HSE06+D3(BJ) run on interstitial H near the interface of amorphous HfO2 on monolayer WSe2, 0.3 Å into the monolayer WSe2 from interface 2, bonded to 1 O at charge +1, bonded to 1 Se at charge -1 (remark: one site in one model; a metastable level; this method missed its lab check; includes rebonding) finished: vertical transition level ε_v(0 → -1) above the monolayer WSe2 valence band maximum = 1.47 eV, ionic relaxation energy in charge state -1 after a vertical transition from charge state 0 = 0.24 eV, configuration-coordinate difference ΔQ between the 0 and -1 charge states = 6.5 amu^½ Å